Compound	System	Functional	Remark	Result
clean (111) surface of rhodium	reaction H2 → H* + H*, 0.99 nm² cell	RPBE//r²SCAN+rVV10	not checked against measurements; its electronic state is in doubt; r2SCAN+rVV10's magnetism here may be an artefact	E(adsorbed products) − E(separated reactants) -0.69 eV
the reaction Al(N(CH3)2)3F* → Al(N(CH3)2)2F* + N(CH3)2* on Al-terminated γ-TiAl(110)	-	rev-vdW-DF2	this method puts whole depositions too far uphill	reaction energy with each species adsorbed separately -0.61 eV
reaction OH* → H* + O* on Si-terminated tetragonal MoSi2(112) precovered with 7.3 O per nm²	1.24 nm² cell	r²SCAN+rVV10//rev-vdW-DF2	not checked against measurements; the surface itself rearranges; the layer rearranges into a lower form than its reference; the layer has a lower arrangement that the search missed; may include a further rebuilding of the surface	reaction energy with each species adsorbed separately -1.19 eV
the reaction AlHCl2* → AlHCl* + Cl* on Co(0001)	-	r²SCAN+rVV10//rev-vdW-DF2	this method puts whole depositions too far uphill; a bond is so stretched that an adsorbate may be little more than its pieces	reaction energy with each species adsorbed separately -0.06 eV
the reaction Ru(acac)3* + O* → Ru(acac)2* + CH3C(O)2CHC(CH3)O* on Ru(0001)	acac: acetylacetonate	optB88-vdW//rev-vdW-DF2	this method puts whole depositions too far uphill; an adsorbed state has a lower form, perhaps behind a barrier	reaction energy with each species adsorbed separately -0.48 eV
methylated amorphous SiO2 (a model of SiOCH), with 2.8 Si-CH3 and 1.4 OH per nm², carrying the product of O-H* + Ru(PhEt)(Et-chd) → O-Ru(PhEt)(Et-chd·H)*	reaction Ru(PhEt)(Et-chd·H)* + H2 → RuH(PhEt)* + Et-chd·H2, 1.45 nm² cell	optB88-vdW//r²SCAN+rVV10	not checked against measurements; one patch of a glass that a learned potential made; the slab may have a lower form	E(adsorbed products) − E(separated reactants) -0.97 eV; energy of the separated products relative to the separated reactants 0.51 eV; ΔE_des (gaseous product) 1.48 eV
dissociation of adsorbed CH2N into adsorbed CH2 and adsorbed N on the N-terminated (10-11) surface of ε-TaN	-	r²SCAN+rVV10//rev-vdW-DF2	not checked against measurements	reaction energy with each species adsorbed separately -0.34 eV
loss of one H atom from adsorbed CH3CH2CH2 to the surface, forming CH3CHCH2* and H*, on Al-terminated Al3Ti(110)	-	r²SCAN+rVV10//rev-vdW-DF2	not checked against measurements	reaction energy with each species adsorbed separately 0.54 eV